DFT results

With DFT-r2SCAN, we obtain for SrLaV<sub>2</sub>O<sub>6</sub> in Fm-3m a bulk elastic modulus of 200 GPa.
With DFT-r2SCAN, we obtain for MnNi<sub>3</sub>Al<sub>4</sub> in R-3m a bulk elastic modulus of 146 GPa.
Calculations on ZrSn<sub>3</sub>O<sub>8</sub> in Cmmm with DFT-r2SCAN yield a bulk elastic modulus of 208 GPa.
With DFT-r2SCAN, we obtain for NaBC in P-6m2 a bulk elastic modulus of 143 GPa.